When Cu2HgSiS4 (#121) (pressurized to 4 GPa) is calculated with DFT-HSE06, the relative change in volume ΔV/V_0 is -4.718 %.
We ran BLYP on VMoCo8 (P4/m) (remark: doubtful) and found that its net magnetic moment μ is 0.83 Bohr magnetons per atom.
We ran DFT-PBEsol on K2Li4SbAs (Pmm2) (+1.5% biaxial strain in the (001) plane) and found that its threshold energy for strong absorption (10 per micrometer) is 2.095 eV, its reflectance at 589 nm is 32.56 %, its n(589 nm) is 3.588, its imaginary refractive index (589 nm) is 0.483, its n(193 nm) is 0.765 and its imaginary refractive index (193 nm) is 1.442.
When HfPt2Se3Te3 (#156) is calculated with optB88-vdW, the formation enthalpy is -0.51 eV/atom.
We ran PBEsol+DMFT on Mn2FeAl3 (#123) ((001)-plane biaxial strain: +2%, cell clamped out of plane) and found that its calculated VBM–CBM gap is 0.00 eV.
We ran DFT-r2SCAN on Mo2IrO6 (#164) (pressurized to 5 GPa) (remark: not the ground state) and found that its unit-cell edge length a is 3.496 Å, its length of lattice vector c is 8.308 Å, its crystal density is 9.065 g/cm3, its mean nearest-neighbour (NN) spacing is 2.089 Å, its shortest Mo–neighbor distance in the first coordination shell is 2.103 Å and its longest center-to-vertex distance in the Mo coordination polyhedron is 2.136 Å.
We ran DFT-HSE06 on Sc2Co3Si (#194) and found that its formation enthalpy is -0.29 eV/atom.
When Be2PN3 (#36) is calculated with DFT-r2SCAN, the volume is 7.8 Å3/atom.